First-principles data

Compound	Space group	Theory	Remark	Formation energy [eV/atom]
Si₃GeO₈	No. 1	DFT-r2SCAN	-	-2.68
In₂GaPSb₂	No. 119	PET-OMAD-S (machine-learned potential)	-	-0.11
LaAuPd₂	No. 160	DFT-HSE06	-	-0.75
Hf₄S₃Se₃Te₂	No. 156	DFT-HSE06	doubtful: it includes the strain energy of another functional's geometry	-1.46
Cs₂Na₃LiAs₂	No. 6	SG4	-	-0.34
YVB₄	No. 191	LAK	-	-0.67
MgAgCu₂	No. 123	TM	-	0.00
Hf₃NbGa₂N₂	No. 156	SevenNet-0 (machine-learned potential)	-	-1.05
Li₅TlO₄	No. 10	DFT-HSE06	-	-1.61
BeZn₃Se₄	No. 6	vdW-DF2	-	-0.74
Cs2SrPbBi2	P-4m2	SevenNet-l3i5 (machine-learned potential)	doubtful: it relaxed to a cell whose proportions differ from the given one's by over 8%	-0.57
chalcopyrite Ga₂AsP	No. 122	DFT (LDA)	-	-0.35
Ru₂RhPt	No. 10	MS-PBEl	doubtful: it includes the strain energy of another functional's geometry	0.04
LaAu₅	No. 191	DFT-PBEsol	-	-0.45
B19 TiPt	Pmma	DFT-PBEsol	-	-0.95
SrHfAu₂Ga₂	No. 187	rSCAN	doubtful: it includes the strain energy of another functional's geometry	-0.68